| crystal | space group | system | method | remark | result |
|---|---|---|---|---|---|
| SrAgBi | F$\bar{4}$3m | - | PBEsol | - | v$_{L}$ (polycrystal) 3.108 km/s; transverse elastic wave velocity in the polycrystal 1.671 km/s; θ$_{D}$^el 180.0 K |
| Ca$_{3}$In$_{3}$Sn$_{2}$(010) slab | Cmcm | film 11.6 angstroms in thickness | r2SCAN | - | electron work function 3.09 eV |
| BaIr$_{2}$PdGa$_{4}$ | R$\bar{3}$m | - | BEEF-vdW | doubtful: it includes the strain energy of another functional's geometry | ΔH$_{f}$ -0.48 eV per atom |
| MgCdTe2 | Pmn21 | (100) surface, 11.4 Å film | vdW-DF-cx | doubtful: it includes the strain energy of another functional's geometry | γ$_{surf}$ 0.37 J m-2 |